compound	symmetry	system	functional	result
VSnS4	P2/m, no. 10	2D form, 1 layer	DFT-LDA	net magnetization 0.1 Bohr magnetons per atom
In2GaAsSb2	P3m1, no. 156	(11-20) facet, 4.5 Å film	HSE06 hybrid DFT	IP 5.3 eV